DFT results

Calculations on SrAu₂Ga₂ (P4/nmm, No. 129) with r2SCAN meta-GGA yield a largest phonon frequency in the Brillouin zone of 185 cm^-1, a DOS-weighted average phonon frequency ω_av of 106 cm^-1, a Debye temperature from the mean phonon frequency of 203 K, a largest gap in the vibrational density of states (VDOS) of 0 cm^-1, a zero-point energy of 19.7 meV/atom and a specific heat capacity at constant volume c_V (T = 298 K) of 0.196 J/(g K).
Calculations on Ba₃Hf₂VO₉ (C2/m, No. 12) with r2SCAN+U yield a largest phonon frequency in the Brillouin zone of 805 cm^-1, an ω_LO,max at Γ of 799 cm^-1, a DOS-weighted average phonon frequency ω_av of 294 cm^-1, a Debye temperature from the mean phonon frequency of 565 K, a largest gap in the vibrational density of states (VDOS) of 66 cm^-1 and a zero-point energy of 54.8 meV/atom.
In experiments on GeTe (R3m), the Debye temperature is 166 K (calorimetric, low-temperature limit). Calculations on α-germanium monotelluride with r2SCAN+rVV10 yield a largest phonon frequency in the Brillouin zone of 186 cm^-1, an ω_LO,max at Γ of 168 cm^-1, a DOS-weighted average phonon frequency ω_av of 105 cm^-1, a Debye temperature from the mean phonon frequency of 201 K, a largest gap in the vibrational density of states (VDOS) of 0 cm^-1 and a zero-point energy of 19.5 meV/atom.
With r2SCAN meta-GGA, we obtain for Sr₂Ag₂ZrS₅ (C2/m, No. 12) a largest phonon frequency in the Brillouin zone of 350 cm^-1, an ω_LO,max at Γ of 345 cm^-1, a DOS-weighted average phonon frequency ω_av of 159 cm^-1, a Debye temperature from the mean phonon frequency of 306 K, a largest gap in the vibrational density of states (VDOS) of 0 cm^-1 and a zero-point energy of 29.6 meV/atom.
Calculations on Y₂TeS₂ (Immm, No. 71) with r2SCAN+rVV10 yield a largest phonon frequency in the Brillouin zone of 367 cm^-1, an ω_LO,max at Γ of 367 cm^-1, a DOS-weighted average phonon frequency ω_av of 170 cm^-1, a Debye temperature from the mean phonon frequency of 325 K, a largest gap in the vibrational density of states (VDOS) of 19 cm^-1 and a zero-point energy of 31.5 meV/atom.
Experiment gives Ga2S3 (γ, F-43m) a zone-centre LO phonon of 10.8 THz (298 K, infrared reflectivity). With r2SCAN+rVV10, we obtain for gallium sesquisulfide (I4₁md, No. 109) a largest phonon frequency in the Brillouin zone of 418 cm^-1, an ω_LO,max at Γ of 414 cm^-1, a DOS-weighted average phonon frequency ω_av of 229 cm^-1, a Debye temperature from the mean phonon frequency of 440 K, a largest gap in the vibrational density of states (VDOS) of 23 cm^-1 and a zero-point energy of 42.7 meV/atom.
Calculations on Cs₅CdNi₄F₁₅ (P6₃/mmc, No. 194) with r2SCAN+U yield a largest phonon frequency in the Brillouin zone of 486 cm^-1, a DOS-weighted average phonon frequency ω_av of 212 cm^-1, a Debye temperature from the mean phonon frequency of 407 K, a largest gap in the vibrational density of states (VDOS) of 27 cm^-1, a zero-point energy of 39.4 meV/atom and a specific heat capacity at constant volume c_V (T = 298 K) of 0.432 J/(g K).
Calculations on Ba₂AlF₇ (C2/c, No. 15) with r2SCAN meta-GGA yield a largest phonon frequency in the Brillouin zone of 756 cm^-1 and an ω_LO,max at Γ of 756 cm^-1.